We ran DFT (LDA) on Al4SeS5 (space group P1) (remark: doubtful: it includes the strain energy of another functional's geometry) and found that its energy of mixing from Al2Se3 and Al2S3 in the Cc structure is 2.316 meV/atom.